compound & symmetry & functional & result \\
\hline
LaYAgZn & P4mm & r2SCAN meta-GGA & DOS within ~0.2 eV of E$_{F}$ 0.858 states/eV per atom; Fermi-surface average of v$_{F}$ 3.044 10⁵ m/s; direction-averaged Drude plasma frequency 3.524 eV; intraband plasma frequency ω$_{p}$ (E ∥ ab) 3.676 eV; Drude plasma frequency for light polarized along c 3.197 eV; direction-averaged resistivity scaling figure of merit (ρ$_{0λ}$) 15.83 10⁻¹⁶ Ω m² \\
NbTa$_{4}$ & I4/mmm & DFT-LDA & DOS within ~0.2 eV of E$_{F}$ 1.389 states/eV per atom \\